Computed values

Formula; Symmetry; Case; Functional; Surface energy σ [J/m^2]
YVSi2; Pmc21; (010) surface, 5.4 Å film; GGA-PBE; 1.38
CNTi₂; Pmmn; (010) slab, 8.5 Å thick; GGA-PBEsol; 1.61